formula  case  theory  remark  ZFS parameter D (spin-spin only) [MHz]  magnitude of the zero-field splitting parameter E (spin-spin contribution only) [MHz]
4H-CSi  point defect Be<sub>Si</sub>, 4H polytype, charge state 0, S = 1, hexagonal Si site, approximately Cs symmetry  DD-PBE0 on HSE06 geometries  such values missed their lab check; not corrected for spin contamination  1822  311
diamond (C)  B<sub>C</sub>-Mg<sub>C</sub>, charge state +1, S = 1, approximately C_3v symmetry  PBEsol on HSE06 geometries  such values missed their lab check; not corrected for spin contamination  1942  0.00
wurtzite GaN  Sc<sub>Ga</sub>-N<sub>i</sub>, charge state +1, S = 1, approximately Cs symmetry  HSE06  such values missed their lab check; not corrected for spin contamination; values under 150 MHz may be the supercell's  18693  146
corundum (Al<sub>2</sub>O<sub>3</sub>)  C<sub>O</sub>-Ga<sub>Al</sub>, 0 charge state, S = 1, near-C1 symmetry  r2SCAN on HSE06 geometries  such values missed their lab check; not corrected for spin contamination  21835  184